{"formula": "cubic Sc2O3", "sg": "Ia-3", "case": "interstitial Ru", "xc": "DD-RSH-CAM", "remark": "this charge state isn't settled", "shortest Ru–O separation, defect charge +5 [angstrom]": 1.91, "shortest Ru–O separation, defect charge +4 [angstrom]": 1.93, "shortest Ru–O separation, defect charge +3 [angstrom]": 2.03, "shortest Ru–O separation, defect charge +2 [angstrom]": 2.09, "shortest Ru–O separation, defect charge +1 [angstrom]": 2.12, "shortest Ru–O separation, defect charge 0 [angstrom]": 2.12}